Task: estimate the r²SCAN result for Ta2V4Ge3N3 (C2/c).
Answer: states at the Fermi level per eV per atom of its element (Ta 5d) 0.63, states at the Fermi level per eV per atom of its element (V 3d) 0.97, states at the Fermi level per eV per atom of its element (Ge 4s) 0.021, states at the Fermi level per eV per atom of its element (Ge 4p) 0.18 and states at the Fermi level per eV per atom of its element (N 2p) 0.077